Simulation summary

At the DFT-LDA level, Mn$_{2}$Au$_{10}$AlIn [I4/mmm] (spins alternating (101) planes) shows an electronic density of states near the Fermi level (within about 0.4 eV) of 0.548 states/eV per atom and a largest on-site spin moment of 3.950 μ_B.
According to HSE12, NbMn$_{2}$Ga [Fm$\bar{3}$m] (spins alternating (001) planes) has a total magnetic moment per atom of 0.45 μB per atom.
According to PET-OMAD-S (machine-learned potential), HgCdTe2 [P63mc] has a B$_{0}$ of 39 GPa.
According to LDA (VWN), CaMn$_{2}$Sb$_{2}$ [P$\bar{3}$m1] (+2% biaxial strain in the (0001) plane) (remark: not the ground state) has a total magnetic moment per atom of 1.15 μB per atom.
At the DFT (PBEsol) level, Li$_{3}$NbS$_{2}$Se$_{2}$ [Cc] (Cc order with 67% unlike pairs) (remark: doubtful: a label or description may not fit the structure that was computed) shows a calculated energy band gap of 2.42 eV.
According to r²SCAN+D3(BJ), 1T-HfSe$_{2}$ (+3% uniaxial strain along [1-100]) has a volume of 25.6 A^3/atom.
At the DFT-LDA level, Sn$_{6}$SiO$_{8}$ [F$\bar{4}$3m] shows a calculated smallest valence-to-conduction band gap at the same k-point of 1.773 eV.
According to HSE06 hybrid DFT, BaAgCuBi$_{2}$ [P4/nmm] has an electronic density of states near the Fermi level (within about 0.2 eV) of 0.300 states/eV per atom.